First-principles data

Formula  Symmetry  Case  Functional  Remark  Result
SrIrRhB2  I-4m2  -  vdW-DF3-opt2  -  density of states within about 0.2 eV of the Fermi energy 0.147 states/eV per atom
KAgAsCl6  C2  -  optB88-vdW  doubtful: the average over energy may be far from the value at the Fermi level itself, and can even change the other way  density of states within about 0.2 eV of the Fermi energy 0.568 states/eV per atom
NiCu2Sn4  C2/m  uniaxial [001] strain of -1%  DFT-r2SCAN  -  density of states within about 0.2 eV of the Fermi energy 0.322 states/eV per atom; strain energy per atom 0.633 meV atom⁻¹; uniaxial tensile stress (negative in compression) -1.172 GPa
ScRuSi  P-62m  -  SCAN  -  density of states within about 0.2 eV of the Fermi energy 0.225 states/eV per atom